Simulation summary

Within HSE12s, rhombohedral NiB4(11-20) surface (R-3m, #166) (film thickness 10.1 Å) is found to have a N(E) within ~0.2 eV of EF of 0.149 states/eV per atom. Within HISS, tetragonal RaBe2P2(100) surface (I4/mmm, #139) (film thickness 11.3 Å) is found to have a calculated energy band gap of 1.17 eV. A Cd-for-Ag substitution in 2H-AgNiO2 (P6_3/mmc, #194) (1 out of 8) was studied in r²SCAN, where its N(E) within ~0.4 eV of EF equals 0.386 states/eV per atom, its spin polarization near the Fermi level equals 99.09 %, its net spin magnetisation per cell equals 9 μ_B and its maximum atom-resolved spin moment equals 1.121 μ_B. Within SevenNet-0 (machine-learned potential), a neutral missing P atom in rhombohedral GaP (R-3m, #166) (28-atom supercell, P-rich conditions) is found to have a formation enthalpy of 1.68 eV. Sn substituting for Si (3-fold site) in ScRhNiSi3 (C2/m) (1 in 24) was studied in PBEsol, where its energy of substitution equals 0.89 eV. Within optB88-vdW, a two-dimensional crystal of rhombohedral Ti2PS2 (R-3m, #166) (2L) is found to have an E_vac − EF of 5.85 eV. rhombohedral Sc2AsSe(11-20) surface (R-3m, #166) (film thickness 7.6 Å) was studied in r2SCAN+SOC, where its N(E) within ~0.2 eV of EF equals 0.605 states/eV per atom. Within HSE06, a (001)-oriented slab of Y3Ag8 (roughly 11 Å in thickness, a {210} face of the cubic parent, outermost silver substituted with gold) is found to have a N(E) within ~0.2 eV of EF of 0.454 states/eV per atom. A neutral Te vacancy (3-fold site) in Rb2Te5 (C2/m) (28-atom cell) was studied in RS-DDH, where its calculated largest eigenvalue gap in the neighborhood of the Fermi level equals 1.106 eV and its calculated energy gap between occupied and unoccupied states equals 1.106 eV. The (100) surface of ScNiSi3 (Cmmm) (7.6 Å film) was studied in r2SCAN+rVV10, where its N(E) within ~0.2 eV of EF equals 0.443 states/eV per atom. Within r2SCAN+SOC, rhombohedral BaMgPdAl(11-20) surface (R3m, #160) (film thickness 8.9 Å) is found to have a N(E) within ~0.2 eV of EF of 0.747 states/eV per atom. A two-dimensional crystal of sudovikovite (PtSe2) (2L) was studied in LDA, where its ionization potential equals 4.96 eV.